Simulation summary

* C14H20O3S (C2, no. 5): r2SCAN+rVV10 DOS effective mass m_d* of the conduction band 6.8 m_e, N_c at 300 K 4.4e+20 cm⁻³, energy separation between the two lowest conduction bands 0.07 eV, hole mass 16 m_e, hole DOS effective mass 13 m_e, effective density of states in the valence band at 300 K 1.1e+21 cm⁻³
* Ba4Tb2Cd3S10 (Cmc2_1, no. 36): r2SCAN+rVV10 nearest-neighbour Cd–S distance 2.43 Å, nearest-neighbour Tb–S distance 2.75 Å, nearest-neighbour Ba–S distance 3.08 Å
* Pt2AuAl (P4/mmm, no. 123): DFT (r2SCAN) average Bader volume of Pt 19.9 Å^3, average Bader volume of Au 17.2 Å^3, average Bader volume of Al 4.3 Å^3
* Ag4BiF7 (C2/m, no. 12): hybrid DFT (HSE06) calculated E_g 2.53 eV
* Li2AgCaF8 (C2/m, no. 12): DFT (r2SCAN) calculated direct band gap 0.95 eV
* La2Co4Ge3As (P4mm, no. 99): DFT (r2SCAN) calculated E_g 0.00 eV
* Zr2Ni5Rh (Pbam): DFT (r2SCAN) magnetic moment at the Rh site 0.05 Bohr magnetons
* Zr4CuO2 (Cmcm, no. 63): DFT (r2SCAN) ε′(633 nm) 0.64, ε″(633 nm) 21
* La2AgAl7 (P-4m2, no. 115): DFT (r2SCAN) bulk modulus B_0 76 GPa
* Ca2CuN2 (I4/mmm, no. 139): DFT (r2SCAN) magnetic moment at the Cu site 0.27 Bohr magnetons, magnetic moment at the N site 0.26 Bohr magnetons
* La5SbTe5 (C2/m, no. 12): hybrid DFT (HSE06) calculated band-gap energy (incl. SOC) 0.00 eV
* CaPd12Sn3 (P4/mmm, no. 123): DFT (r2SCAN) ε′(633 nm) -7.0, ε″(633 nm) 29
* TiPd4Pt3 (Immm, no. 71): DFT (r2SCAN) formation energy -0.48 eV/atom
* Cr5Al (Cmmm): DFT (r2SCAN) Cr 3d electron count per atom (filled states) 5.1, barycentre of the filled part of the Cr 3d band referenced to the Fermi energy -2.47 eV, Al 3p electron count per atom (filled states) 2.5, barycentre of the filled part of the Al 3p band referenced to the Fermi energy -3.44 eV
* Ba5Pd2O9 (P321): DFT (r2SCAN) average Bader volume of Ba 23.7 Å^3, average Bader volume of Pd 10.8 Å^3, average Bader volume of O 13.9 Å^3
* Ca2Ir3ZnSi4 (P-4m2): DFT (r2SCAN) optical absorption per unit volume of a small spherical particle in water between 400 and 700 nm 26 μm²/μm³, optical absorption per unit volume of a small spherical particle in water between 700 and 1350 nm 4.0 μm²/μm³